DFT results

crystal & system & functional & remark & result \\
\hline
amorphous 5:1:6 indium-gallium-zinc oxide & O atom (bonded to 1 In, 1 Ga and 1 Zn; 3.03 Å from the defect) at interstitial H (charge +1; as a hydroxyl; nearest metals Zn at 2.4 Å, Zn at 2.4 Å, In at 2.5 Å, Zn at 2.8 Å and In at 2.9 Å) & HSE06 on r²SCAN geometries & such values missed their lab check; a learned potential made the glass & quadrupole coupling C_Q of ¹⁷O 5.11 MHz \\
InGaZnO$_{4}$ in the amorphous phase & O atom (bonded to 1 In and 3 Zn; 3.00 Å from the defect) at interstitial H (charge -1; as H on metal; nearest metals Zn at 1.7 Å, Zn at 1.7 Å, Ga at 2.2 Å, In at 2.8 Å and In at 3.0 Å) & LAK on r²SCAN geometries & such values missed their lab check; a learned potential made the glass; usually not the lowest form at this charge & quadrupole coupling C_Q of ¹⁷O -1.03 MHz \\
amorphous In-Zn oxide (In:Zn = 1:3) & O atom (bonded to 1 In and 3 Zn; to 1 In and 4 Zn without the defect; 2.80 Å from the defect) at an O vacancy holding one H (charge +1; as H on metal; the missing O was bonded to 2 In and 2 Zn; nearest metals Zn at 1.8 Å, In at 2.2 Å, In at 2.4 Å, Zn at 2.6 Å and Zn at 3.0 Å) & LAK on r²SCAN geometries & such values missed their lab check; a learned potential made the glass; the sign means little, as η is near 1 & quadrupole coupling C_Q of ¹⁷O 3.52 MHz \\
amorphous In-Ga oxide (In:Ga = 1:5) & O atom (bonded to 3 Ga; 3.18 Å from the defect) at an O vacancy (charge 0; the missing O was bonded to 3 Ga; nearest metals Ga at 1.5 Å, Ga at 1.6 Å, Ga at 2.2 Å, Ga at 3.5 Å and Ga at 3.9 Å) & HSE06 on r²SCAN geometries & such values missed their lab check; a learned potential made the glass & quadrupole coupling C_Q of ¹⁷O -4.62 MHz \\
amorphous 2:1:1 indium-gallium-zinc oxide & O atom (bonded to 3 In and 1 Zn; 3.14 Å from the defect) at interstitial H (charge +1; as a hydroxyl; nearest metals Zn at 2.4 Å, In at 2.6 Å, Zn at 2.6 Å, Ga at 2.7 Å and In at 2.8 Å) & LAK on r²SCAN geometries & such values missed their lab check; a learned potential made the glass; includes a lasting rearrangement of the glass & quadrupole coupling C_Q of ¹⁷O -2.05 MHz \\
amorphous In-Ga-Zn oxide (In:Ga:Zn = 2:1:2) & O atom (bonded to 2 In, 1 Ga and 1 Zn; 2.38 Å from the defect) at an O vacancy holding one H (charge +1; as H on metal; the missing O was bonded to 1 In, 1 Ga and 1 Zn; nearest metals Ga at 1.6 Å, Zn at 2.0 Å, In at 2.4 Å, Zn at 3.5 Å and Zn at 3.7 Å) & HSE06 on r²SCAN geometries & such values missed their lab check; a learned potential made the glass & quadrupole coupling C_Q of ¹⁷O 2.64 MHz \\
In$_{2}$O$_{3}$ in the amorphous phase & O atom (bonded to 3 In; 3.05 Å from the defect) at an O vacancy holding one H (charge +1; as H on metal; the missing O was bonded to 3 In; nearest metals In at 2.0 Å, In at 2.2 Å, In at 2.5 Å, In at 3.2 Å and In at 3.7 Å) & r2SCAN & such values missed their lab check; a learned potential made the glass & quadrupole coupling C_Q of ¹⁷O 6.07 MHz; field-gradient asymmetry η 0.43 \\
amorphous In-Ga-Zn oxide (In:Ga:Zn = 1:1:2) & O atom (bonded to 4 In; 3.47 Å from the defect) at interstitial H (charge +1; as a hydroxyl; nearest metals Zn at 2.2 Å, Zn at 2.5 Å, Zn at 2.5 Å, In at 2.7 Å and Zn at 3.1 Å) & HSE06 on r²SCAN geometries & such values missed their lab check; a learned potential made the glass & quadrupole coupling C_Q of ¹⁷O 2.04 MHz \\
amorphous 3:1:1 indium-gallium-zinc oxide & O atom (bonded to 2 In, 1 Ga and 1 Zn; 2.76 Å from the defect) at an O vacancy (charge +2; the missing O was bonded to 2 In and 2 Zn; nearest metals Zn at 2.2 Å, In at 2.4 Å, In at 2.5 Å, Zn at 2.7 Å and Ga at 3.4 Å) & r2SCAN & such values missed their lab check; a learned potential made the glass & quadrupole coupling C_Q of ¹⁷O 2.93 MHz; field-gradient asymmetry η 0.27 \\
amorphous In-Zn oxide (In:Zn = 1:1) & O atom (bonded to 4 In; 2.48 Å from the defect) at an O vacancy holding two H (charge +2; as one H on metal and a hydroxyl; the missing O was bonded to 4 In; nearest metals In at 1.9 Å, In at 2.2 Å, In at 2.3 Å, In at 2.3 Å and Zn at 3.5 Å) & HSE06 on r²SCAN geometries & such values missed their lab check; a learned potential made the glass & quadrupole coupling C_Q of ¹⁷O -1.95 MHz \\
amorphous Ga-Zn-O with Ga:Zn = 1:5 & O atom (bonded to 1 Ga and 3 Zn; 2.87 Å from the defect) at an O vacancy holding two H (charge 0; as two H on metals; the missing O was bonded to 2 Ga and 1 Zn; nearest metals Ga at 1.7 Å, Zn at 1.9 Å, Ga at 2.9 Å, Zn at 3.4 Å and Zn at 3.6 Å) & LAK on r²SCAN geometries & such values missed their lab check; a learned potential made the glass; includes a lasting rearrangement of the glass & quadrupole coupling C_Q of ¹⁷O 1.62 MHz \\
Ga$_{2}$O$_{3}$ in the amorphous phase & O atom (bonded to 3 Ga; 3.29 Å from the defect) at an O vacancy (charge +2; the missing O was bonded to 3 Ga; nearest metals Ga at 2.3 Å, Ga at 2.4 Å, Ga at 2.7 Å, Ga at 3.0 Å and Ga at 3.3 Å) & r2SCAN & such values missed their lab check; a learned potential made the glass & quadrupole coupling C_Q of ¹⁷O 6.35 MHz; field-gradient asymmetry η 0.29 \\
amorphous In-Ga-O with In:Ga = 3:1 & O atom (bonded to 3 In and 1 Ga; 2.54 Å from the defect) at an O vacancy holding one H (charge -1; as H on metal; the missing O was bonded to 3 In and 1 Ga; nearest metals Ga at 1.6 Å, In at 2.3 Å, In at 2.6 Å, In at 3.0 Å and In at 3.6 Å) & r2SCAN & such values missed their lab check; a learned potential made the glass; it may ionize in a larger cell; metals trap two of the electrons, and in HSE06 such forms are almost never as stable as charge +1 & quadrupole coupling C_Q of ¹⁷O -2.46 MHz; field-gradient asymmetry η 0.31 \\
amorphous In-Ga oxide (In:Ga = 1:1) & O atom (neighbours Ga at 1.81 Å (which has 4 O), In at 2.08 Å (5 O), In at 2.20 Å (6 O); 2.58 Å from the defect) at interstitial H (charge -1; as H on metal; nearest metals In at 1.8 Å, Ga at 2.7 Å, In at 2.8 Å, Ga at 2.9 Å and Ga at 3.1 Å) & HSE06 on r²SCAN geometries & such values missed their lab check; a learned potential made the glass; usually not the lowest form at this charge & quadrupole coupling C_Q of ¹⁷O 4.93 MHz; field-gradient asymmetry η 0.14 \\
amorphous In-Zn-O with In:Zn = 5:1 & O atom (bonded to 4 In; to 3 In without the defect; 2.52 Å from the defect) at interstitial H (charge -1; as H on metal; nearest metals In at 1.9 Å, In at 1.9 Å, In at 2.1 Å, In at 3.0 Å and In at 3.2 Å) & r2SCAN & such values missed their lab check; a learned potential made the glass; usually not the lowest form at this charge & quadrupole coupling C_Q of ¹⁷O 2.79 MHz; field-gradient asymmetry η 0.52 \\
amorphous 4:1:1 indium-gallium-zinc oxide & O atom (bonded to 2 In and 1 Ga; 1.84 Å from the defect) at an O vacancy holding two H (charge +2; as one H on metal and a hydroxyl; the missing O was bonded to 3 In and 1 Ga; nearest metals In at 2.2 Å, In at 2.2 Å, In at 2.3 Å, Ga at 2.4 Å and In at 3.1 Å) & HSE06 on r²SCAN geometries & such values missed their lab check; a learned potential made the glass & quadrupole coupling C_Q of ¹⁷O 4.19 MHz \\
amorphous 10:1:1 indium-gallium-zinc oxide & O atom (bonded to 3 In; 2.70 Å from the defect) (the lower in coupling of 2 such) at an O vacancy (charge 0; the missing O was bonded to 3 In; nearest metals In at 1.8 Å, In at 2.3 Å, In at 2.3 Å, In at 3.1 Å and In at 3.6 Å) & HSE06 on r²SCAN geometries & such values missed their lab check; a learned potential made the glass; it may ionize in a larger cell & quadrupole coupling C_Q of ¹⁷O 5.19 MHz \\
amorphous In-Ga-Zn oxide (In:Ga:Zn = 3:1:2) & O atom (bonded to 2 In and 1 Ga at 1.83 to 2.21 Å), defect-free, quenched sample 4 & r²SCAN with semicore states & such values missed their lab check; a learned potential made the glass & quadrupole coupling C_Q of ¹⁷O 5.02 MHz \\
amorphous In-Ga-Zn oxide (In:Ga:Zn = 1:2:1) & O atom (bonded to 1 In and 2 Ga; 3.64 Å from the defect) at interstitial H (charge -1; as a hydroxyl; nearest metals Ga at 2.4 Å, In at 2.5 Å, Ga at 2.8 Å, Ga at 2.9 Å and In at 3.0 Å) & HSE06 on r²SCAN geometries & such values missed their lab check; a learned potential made the glass; it may ionize in a larger cell; metals trap two of the electrons, and in HSE06 such forms are almost never as stable as charge +1; includes a lasting rearrangement of the glass & quadrupole coupling C_Q of ¹⁷O 5.04 MHz \\
amorphous 2:2:1 indium-gallium-zinc oxide & O atom (bonded to 1 In and 2 Ga; 3.39 Å from the defect) at interstitial H (charge -1; as a hydroxyl; nearest metals Zn at 2.5 Å, Ga at 2.5 Å, In at 2.8 Å, Zn at 2.8 Å and In at 3.0 Å) & r2SCAN & such values missed their lab check; a learned potential made the glass; metals trap two of the electrons, and in HSE06 such forms are almost never as stable as charge +1 & quadrupole coupling C_Q of ¹⁷O 6.44 MHz; field-gradient asymmetry η 0.15 \\
amorphous 4:2:3 indium-gallium-zinc oxide & O atom (bonded to 2 In, 1 Ga and 1 Zn; 3.21 Å from the defect) at an O vacancy holding one H (charge -1; as H on metal; the missing O was bonded to 3 In; nearest metals In at 1.4 Å, In at 2.1 Å, In at 2.3 Å, Zn at 2.9 Å and Zn at 3.3 Å) & LAK on r²SCAN geometries & such values missed their lab check; a learned potential made the glass; it may ionize in a larger cell; metals trap two of the electrons, and in HSE06 such forms are almost never as stable as charge +1 & quadrupole coupling C_Q of ¹⁷O 2.44 MHz \\
amorphous 3:2:1 indium-gallium-zinc oxide & O atom (bonded to 2 In and 2 Zn; 3.02 Å from the defect) at an O vacancy holding two H (charge 0; as two H on metals; the missing O was bonded to 2 In, 1 Ga and 1 Zn; nearest metals Zn at 1.9 Å, Ga at 2.1 Å, In at 2.5 Å, In at 3.1 Å and In at 3.6 Å) & r2SCAN & such values missed their lab check; a learned potential made the glass & quadrupole coupling C_Q of ¹⁷O 1.58 MHz; field-gradient asymmetry η 0.89 \\
amorphous In-Zn-O with In:Zn = 1:5 & O atom (bonded to 3 Zn; to 4 Zn without the defect; 1.54 Å from the defect) at interstitial H (charge +1; as a hydroxyl; nearest metals Zn at 2.4 Å, Zn at 2.4 Å, Zn at 2.4 Å, Zn at 2.5 Å and Zn at 2.5 Å) & HSE06 on r²SCAN geometries & such values missed their lab check; a learned potential made the glass & quadrupole coupling C_Q of ¹⁷O -2.52 MHz \\
amorphous 2:3:1 indium-gallium-zinc oxide & O atom (bonded to 1 In and 2 Ga; 3.27 Å from the defect) at an O vacancy (charge +2; the missing O was bonded to 1 In and 2 Ga; nearest metals In at 2.1 Å, Ga at 2.3 Å, Ga at 2.5 Å, Ga at 2.6 Å and Ga at 3.5 Å) & LAK on r²SCAN geometries & such values missed their lab check; a learned potential made the glass & quadrupole coupling C_Q of ¹⁷O 2.75 MHz \\
amorphous In-Ga-O with In:Ga = 1:2 & O atom (bonded to 2 In and 1 Ga; 3.54 Å from the defect) at interstitial H (charge -1; as H on metal; nearest metals Ga at 1.8 Å, In at 1.9 Å, In at 2.7 Å, Ga at 2.9 Å and Ga at 3.4 Å) & LAK on r²SCAN geometries & such values missed their lab check; a learned potential made the glass; usually not the lowest form at this charge & quadrupole coupling C_Q of ¹⁷O 5.28 MHz \\